First-principles data

interstitial O in amorphous In-Ga oxide (In:Ga = 3:1), at a site where it rests at charge 0 as a peroxide ion, with O bonded to Ga at 2.04 Å, In at 2.14 Å, and O bonded to In at 2.16 Å, In at 2.32 Å, In at 2.40 Å by HISS (remark: a learned potential made the glass; not checked against measurements, and a related check on crystals missed; one site in one model) => transition level below conduction band (0/-2) 0.89 eV, transition level above valence band (0/-2) 2.33 eV
one Mo adatom on free-standing monolayer 1T-PtSe₂ with one Pt vacancy, relaxed adsorption configuration, approached from below by r²SCAN+rVV10 (remark: this method missed its lab check) => height above the sheet's mid-plane 0.08 Å